With r2SCAN, we obtain for MgRhCuSn (F-43m) a formation energy of -0.3 eV/atom. With r2SCAN+SOC, we obtain for ordered WGe<sub>0.5</sub>Si<sub>1.5</sub> (P2<sub>1</sub>/m, No. 11) a formation energy of -0.2 eV/atom. With PBEsol+D3(BJ), we obtain for ordered Al<sub>0.5</sub>In<sub>0.25</sub>Ga<sub>0.25</sub>N (Cm, No. 8) (remark: doubtful: it includes the strain energy of another functional's geometry) a formation energy of -1.1 eV/atom. With r2SCAN+SOC, we obtain for CsZnInCl<sub>6</sub> (P312, No. 149) (remark: doubtful: it includes the strain energy of another functional's geometry) a formation energy of -1.6 eV/atom. Calculations on CoRh<sub>3</sub>Sb<sub>8</sub> (P1, No. 1) with PBEsol yield a formation energy of -0.4 eV/atom. Calculations on Al<sub>4</sub>NP<sub>3</sub> (Cm, No. 8) with HSE06 (remark: doubtful: it includes the strain energy of another functional's geometry) yield a formation energy of -0.7 eV/atom. Calculations on Sr4MgIn3 (R-3m) with LDA (remark: doubtful: it includes the strain energy of another functional's geometry) yield a formation energy of -0.4 eV/atom. Calculations on La<sub>4</sub>Al<sub>3</sub>FeC<sub>4</sub>N<sub>4</sub> (I-42m, No. 121) with rMS-RPBEl (remark: doubtful: it includes the strain energy of another functional's geometry) yield a formation energy of -0.4 eV/atom. With SevenNet-0+D3(BJ) (machine-learned potential), we obtain for Mg2Zn2SiGeO8 (Cm) a formation energy of -2.1 eV/atom. Calculations on h-W<sub>2</sub>N<sub>3</sub> with vdW-DF3-opt2 yield a formation energy of -0.3 eV/atom. Calculations on Ni<sub>2</sub>ZrGe<sub>2</sub> (P4/nmm, No. 129) with HSE06 (remark: doubtful: it includes the strain energy of another functional's geometry) yield a formation energy of -0.6 eV/atom. Calculations on Ga<sub>4</sub>Al<sub>2</sub>AsSb<sub>5</sub> (C2, No. 5) with r2SCAN yield a formation energy of -0.3 eV/atom. With SG4, we obtain for SrAgAuSiTe<sub>3</sub>Se (P1, No. 1) a formation energy of -0.5 eV/atom. Calculations on ordered Cd<sub>0.6</sub>Zn<sub>0.4</sub>Te (Cm, No. 8) with r2SCAN yield a formation energy of -0.6 eV/atom. Calculations on Mg<sub>3</sub>BeCd<sub>2</sub>Se<sub>6</sub> (P1, No. 1) with SevenNet-l3i5 (machine-learned potential) yield a formation energy of -0.9 eV/atom. Calculations on Hf<sub>2</sub>ZrAlN (Cmc2<sub>1</sub>, No. 36) with r2SCAN yield a formation energy of -1.1 eV/atom. Calculations on BaSb<sub>2</sub>AlGaO<sub>7</sub> (R3, No. 146) with LDA (remark: doubtful: it includes the strain energy of another functional's geometry) yield a formation energy of -2.4 eV/atom. With PBEsol, we obtain for Pb<sub>6</sub>S<sub>2</sub>SeTe<sub>3</sub> (C2/m, No. 12) a formation energy of -0.4 eV/atom. Calculations on V<sub>4</sub>CoOs<sub>3</sub> (Im-3m, No. 229) with MACE-MPA-0 (machine-learned potential) yield a formation energy of -0.2 eV/atom. Calculations on ordered Ga<sub>0.4</sub>Al<sub>0.6</sub>As<sub>0.6</sub>Sb<sub>0.4</sub> (Imm2, No. 44) with PBEsol yield a formation energy of -0.2 eV/atom. Calculations on MnAlTe<sub>4</sub> (P2/m, No. 10) with rev-vdW-DF2 yield a formation energy of -0.2 eV/atom. Calculations on V<sub>2</sub>AuS<sub>4</sub> (Imm2, No. 44) with r2SCAN+rVV10 yield a formation energy of -0.9 eV/atom. With optB88-vdW, we obtain for a sheet of Ca2MnI6 (R-3) (1 layer) (remark: doubtful: it includes the strain energy of another functional's geometry) a formation energy of -1.6 eV/atom. Calculations on Ta4Pt2CoNiCu4Al4 (I-42m) with r2SCAN yield a formation energy of -0.4 eV/atom.